ordered AlP0.5Sb0.5 (space group R3m, #160); HSE06; calculated direct gap Eg,dir: 1.119 eV
Cu2InAlO4(10-10) surface (space group P-3m1, #164), 13.3 Å thick; r2SCAN+D3(BJ)-ATM; VBM depth below vacuum: 4.82 eV
ordered ZnSe0.5Te0.5 (space group R3m, #160), neutral tellurium monovacancy, +0.5% equibiaxial strain in (0001) ∥ cubic {111}, supercell size: 28 atoms; PBEsol; average outward displacement of the defect's nearest neighbors: -0.392 Å; largest atomic shift in the host crystal: 0.756 Å
ZrSnS4 (space group P2/m), sheet, 1 layer; LDA (VWN) (remark: doubtful: the gap is so narrow that the bands may be crossed or inverted); calculated band gap Eg: 0.13 eV
Al2AsPO8 (space group I-4, #82), neutral aluminum monovacancy, 24-atom host supercell; PBEsol; average outward displacement of the defect's nearest neighbors: -0.040 Å; largest atomic shift in the host crystal: 0.834 Å
In4Te5S (space group Cm); PBEsol; crystal density: 5.530 g/cm3; ⟨dNN⟩: 2.674 Å; lattice parameter a: 7.490 Å; lattice parameter b: 12.83 Å; c lattice constant: 7.464 Å; angle β between the conventional lattice vectors a and c: 108.9 °
In4Se3S (space group C2/m); MACE-MPA-0+D3(BJ) (machine-learned potential); G_VRH: 15.25 GPa; Young's modulus E in the Hill approximation: 39.32 GPa
Bi2InSb3Te9 (space group Cm, #8), 2D slab, 1L; PBE+D3(BJ) (remark: doubtful); VBM depth below vacuum: 5.11 eV
layered lithium cobaltate (space group R-3m, #166), tin replacing cobalt, +2% (0001) epitaxial strain, dopant fraction 1/13; PBE; total spin magnetic moment of the cell: 0.982 Bohr magnetons; largest local magnetic moment (spin contribution): 0.120 Bohr magnetons
NaBS2 (space group P21/c), (010) surface, 8.2 Å film; LDA; calculated band gap Eg: 2.04 eV
ordered Sn0.1Ge0.1Si0.8 (space group P1, #1); PBEsol; average distance d_avg from Sn to the 4 nearest atoms: 2.569 Å
HfPtSi2(010) surface (space group Pmn21, #31), 11.4 Å thick; PBEsol; work function: 3.93 eV
PbS (lead sulphide), (110) surface slab, around 8 Å in thickness; HSE06; calculated band gap Eg: 1.94 eV
arsenopyrite iron sulfarsenide; PBEsol; calculated max. energy gap near EF: 0.789 eV; calculated HOMO-LUMO gap: 0.789 eV [experiment: band gap = 0.78 eV]
GeSc2Se2Te2(100) surface (space group Imm2, #44), 8.5 Å thick; HSE06; VBM depth below vacuum: 4.89 eV
InAlN2 (space group Pmn21), (100) surface, 8.2 Å film; PET-MAD-S 1.6 (machine-learned potential); surface energy σ: 1.65 J/m2